Calculated properties

TS of the ligand exchange AlF₃(g) + SiH(CH₃)₃(g) → AlHF₂(g) + SiF(CH₃)₃(g), reaction path with 2S+1 = 1; ωB97X-D3(BJ); d(Si–F) of the forming bond: 2.01 Å; Mayer bond order between the bond-forming Si and F atoms: 0.40
exit-channel complex of the gas-phase WF₆ + Si(OH)(OSiH₃)₃ → W(OH)F₅ + SiF(OSiH₃)₃ reaction, singlet; second reactant: a molecular model of a lone silanol; surface modeled: silica; ωB97X-D3(BJ); Si–F separation for the bond created by the reaction: 1.59 Å; bond order (Mayer) of the Si–F bond formed on going from reactants to products: 1.22
gas-phase ligand-exchange reaction SiH₂I₂ + SiF₄ → SiHFI₂ + SiHF₃; ωB97X-D3(BJ); new Si–F bond length in the first product: 1.59 Å; MBO of the newly formed Si–F bond in product 1: 1.15; Hirshfeld partial charge on the Si atom of the first product: 0.33 e; Si–H internuclear separation for the new bond in the second-listed product: 1.46 Å; MBO of the newly formed Si–H bond in product 2: 0.97; Si Hirshfeld charge (product 2): 0.61 e
reactant-side complex (WF₆ + Si(NH₂)(OSiH₃)₃ → W(NH₂)F₅ + SiF(OSiH₃)₃, gas phase), singlet; second reactant: a molecular model of an amino group on oxide; surface modeled: silicon oxynitride; ωB97X-D3(BJ); Si–F separation for the bond created by the reaction: 2.79 Å; bond order (Mayer) of the Si–F bond formed on going from reactants to products: 0.03
gas-phase ligand exchange SiF4 + Al(N(CH3)2)3 → SiF3N(CH3)2 + Al(N(CH3)2)2F; ωB97X-D3(BJ); first reactant's reacting Si–F bond length: 1.57 Å; Mayer bond order in reactant 1 of the Si–F bond involved in the reaction: 1.20; Hirshfeld partial charge on the Si atom of the first reactant: 0.69 e; r(Al-N) for the reacting bond of reactant 2: 1.78 Å; Mayer bond order of the reacting Al-N bond in the second reactant: 1.11; Hirshfeld atomic charge q(Al) in the second reactant: 0.58 e
TS of the ligand exchange AlHF₂(g) + SiH₄(g) → AlH₂F(g) + SiH₃F(g), reaction path with 2S+1 = 1; ωB97X-D3(BJ); d(Si–F) of the forming bond: 1.87 Å; Mayer bond order between the bond-forming Si and F atoms: 0.52
product complex for the gas-phase ligand-exchange reaction RuF₅ + SiCl₄ → RuClF₄ + SiCl₃F, quartet PES; ωB97X-D3(BJ); Si–F separation for the bond created by the reaction: 1.63 Å; bond order (Mayer) of the Si–F bond formed on going from reactants to products: 0.93